First-principles data

Within r²SCAN, the (110) face of Mg₄GaSn₅ (space group P4/mmm) (7.1 Å thin film) is found to have a surface energy of 0.5 J/m2. Within rev-vdW-DF2, the (001) face of WRh₃ (space group Pmmn) (9.5 Å thin film) (remark: doubtful: it includes the strain energy of another functional's geometry) is found to have a surface energy of 2.9 J/m2. Within HISS, the (101) surface of Rh2AgZn3 (space group P4/mmm) (11.5 Å film) (remark: doubtful: it includes the strain energy of another functional's geometry) is found to have a surface energy of 1.8 J/m2. The (001) face of RbSrCl₃ (space group Pnma) (7.6 Å thin film) was studied in PET-MAD-S 1.6 (machine-learned potential), where its surface energy equals 0.3 J/m2. Within SevenNet-0 (machine-learned potential), the (010) face of FePd₆Au₅ (space group Cmmm) (17.9 Å thin film) is found to have a surface energy of 1.1 J/m2. The (010) surface of Ga2Si2O7 (space group P21/c) (4.7 Å film) was studied in LDA (remark: doubtful: it includes the strain energy of another functional's geometry), where its surface energy equals 1.2 J/m2. The (100) surface of RhAu3Cu4 (space group C2/m) (8.0 Å film) was studied in r²SCAN, where its surface energy equals 1.5 J/m2. Within vdW-DF-cx, the (001) face of Ti₃Cu₂O (space group P4₁32) (10.0 Å thin film) (remark: doubtful: it includes the strain energy of another functional's geometry) is found to have a surface energy of 2.6 J/m2. The (001) face of Na₂HgF₄ (space group C2/m) (5.1 Å thin film) was studied in vdW-DF3-opt2 (remark: doubtful: it includes the strain energy of another functional's geometry), where its surface energy equals 0.3 J/m2. The (100) face of CoNiInSb (space group P2₁) (4.9 Å thin film) was studied in HSE06 (remark: doubtful: it includes the strain energy of another functional's geometry), where its surface energy equals 0.1 J/m2. Within optB88-vdW, the (110) face of CaInN (space group P4/nmm) (10.2 Å thin film) (remark: doubtful: it includes the strain energy of another functional's geometry) is found to have a surface energy of 0.6 J/m2. Within r²SCAN, the (010) face of Bi₃SeS₃ (space group P2₁/m) (9.6 Å thin film) is found to have a surface energy of 0.2 J/m2.